First-principles data

Within r²SCAN+rVV10, monoclinic Nb$_3$MoTe$_8$ (space group Pm, no. 6) is found to have an electrons per atom (filled shells, Te 5p) of 4.1 and a band centre from the Fermi level (filled shells, Te 5p) of -2.86 eV.
monoclinic Fe$_3$Ni$_7$Pd$_2$ (space group C2/m, no. 12) was studied in r²SCAN, where its electrons per atom (filled shells, Fe 3d) equals 6.6, its band centre from the Fermi level (filled shells, Fe 3d) equals -3.33 eV, its electrons per atom (filled shells, Ni 3d) equals 8.8, its band centre from the Fermi level (filled shells, Ni 3d) equals -2.12 eV, its electrons per atom (filled shells, Pd 4d) equals 9.3 and its band centre from the Fermi level (filled shells, Pd 4d) equals -3.81 eV.
triclinic Pb$_5$Zr$_4$TiO$_{15}$ (space group P1, no. 1) was studied in r²SCAN, where its electrons per atom (filled shells, Ti 3d) equals 1.9, its band centre from the valence band top (filled shells, Ti 3d) equals -3.21 eV, its electrons per atom (filled shells, O 2p) equals 4.9 and its band centre from the valence band top (filled shells, O 2p) equals -2.30 eV.
BaPtAs2 (space group Cm) was studied in r²SCAN+rVV10, where its electrons per atom (filled shells, Ba 5p) equals 6.0, its band centre from the Fermi level (filled shells, Ba 5p) equals -14.17 eV, its electrons per atom (filled shells, Pt 5d) equals 9.0, its band centre from the Fermi level (filled shells, Pt 5d) equals -3.77 eV, its electrons per atom (filled shells, As 4s) equals 1.7 and its band centre from the Fermi level (filled shells, As 4s) equals -11.34 eV.
monoclinic CrPd$_8$Au$_2$ (space group C2/m, no. 12) was studied in r²SCAN, where its electrons per atom (filled shells, Cr 3d) equals 4.7, its band centre from the Fermi level (filled shells, Cr 3d) equals -1.96 eV, its electrons per atom (filled shells, Pd 4d) equals 9.3, its band centre from the Fermi level (filled shells, Pd 4d) equals -2.47 eV, its electrons per atom (filled shells, Au 5d) equals 9.7 and its band centre from the Fermi level (filled shells, Au 5d) equals -4.06 eV.
Within r²SCAN+rVV10, AgGa2Te3I (space group Cm) is found to have an electrons per atom (filled shells, Ag 4d) of 9.9, a band centre from the valence band top (filled shells, Ag 4d) of -4.01 eV, an electrons per atom (filled shells, Ga 4s) of 1.1, a band centre from the valence band top (filled shells, Ga 4s) of -7.53 eV, an electrons per atom (filled shells, Ga 4p) of 1.9 and an electrons per atom (filled shells, Te 5s) of 1.7.
tetragonal GdCoC (space group P4$_2$/mmc, no. 131) was studied in r²SCAN, where its electrons per atom (filled shells, Gd 5d) equals 2.1, its electrons per atom (filled shells, Gd 4f) equals 7.1, its band centre from the Fermi level (filled shells, Gd 4f) equals -4.66 eV, its electrons per atom (filled shells, Co 3d) equals 7.7, its band centre from the Fermi level (filled shells, Co 3d) equals -2.18 eV and its electrons per atom (filled shells, C 2p) equals 3.4.
Within r²SCAN+rVV10, Ba6BiSe2At3 (space group C2/m) is found to have an electrons per atom (filled shells, Se 4p) of 5.4, a band centre from the Fermi level (filled shells, Se 4p) of -3.90 eV, an electrons per atom (filled shells, At 6p) of 5.7 and a band centre from the Fermi level (filled shells, At 6p) of -5.18 eV.